{"formula": "Si3N4/Al0.25Ga0.75N structure with polar interfaces", "case": "N atom (bonded to 1 Al at 1.81 Å and 2 Ga at 1.85 Å; 3.7 Å from the defect's centre; 1.0 Å into the Al0.25Ga0.75N from the interface at the N face (000-1) of Al0.25Ga0.75N) at an N vacancy (charge -1; 2.3 Å into the amorphous Si3N4 from the interface at the N face (000-1) of Al0.25Ga0.75N) in a stack", "xc": "PBEsol ΔSCF on HSE06 geometries", "remark": "atoms' shifts narrowly missed their lab check; one small model of the interface; includes a wider rearrangement of the stack; a bond of the stack has broken; a lower structure may be missing", "N 1s core-level shift due to final-state screening, measured from the interior average of the Al0.25Ga0.75N with the defect absent [eV]": 0.07}